Computed values

## Al1 F6 La1 (R-3)
GGA-PBEsol results
formation energy per atom: -3.8 eV atom⁻¹

## Mg3Sc4Ru (P4/mmm)
BEEF-vdW results
formation energy per atom: -0.2 eV atom⁻¹